First-principles data

When parallel bilayer GaSe-type InS, AbbA BccB to AbbA CaaC sliding pathway (sites lettered from the bottom, anions in capitals) is calculated with LDA (remark: not checked against measurements), the lattice constant set equal to that of the freestanding monolayer is 3.804 angstrom, the change in electrostatic potential difference across the slab (vacuum above minus vacuum below) is -11.5 mV, the switchable 2D polarization (half the absolute change in out-of-plane dipole moment per unit area) is 0.051 pC/m, the sliding energy barrier is 20.59 meV per unit cell, the E_barrier/A for interlayer sliding is 1.643 meV Å⁻² and the peak interlayer shear stress τ_max is 383 MPa. When the reaction Ir(C2H4)2(acac)* → Ir(C2H4)2* + acac* on Ir(111) precovered with 5.6 NH per nm² (1.61 nm² cell, acac: acetylacetonate) is calculated with r2SCAN+rVV10//rev-vdW-DF2 (remark: the same calculation in rev-vdW-DF2 missed its lab check on clean surfaces' barriers; the layer has a lower arrangement that the search missed; the search may have missed a lower arrangement of the layer), the forward barrier Ea,fwd, referenced to the adsorbed reactant is 0.55 eV, the TS energy vs. gas-phase reactant is -1.49 eV and the coverage-induced shift of the transition-state energy from its clean-surface value, both relative to the gas phase is 1.10 eV. When Hf(CH3O)(MeCp) adsorbed on Hf/N-terminated HfN(100) is calculated with rev-vdW-DF2 (remark: this method missed its lab check), the ΔE_form (ref. Hf(s), CH4(g), H2O(g), H2(g)) is 3.83 eV. When the band of the twist of SiH2 bonded to Cl and O (one mode per cell) at the reacting site after the step O-SiMe3* + SiH2Cl2 → O-SiH2Cl* + SiMe3Cl (earlier: SiMe3(NMe2) binds at O-H and loses NMe2 as HNMe2) on α-cristobalite SiO2(101) with 4.9 single silanols per nm² (1.6 nm² cell) is calculated with rev-vdW-DF2 (remark: not checked against measurements; the product may have lower forms), the surface-normal component of the infrared intensity per cell is 0.9 km/mol.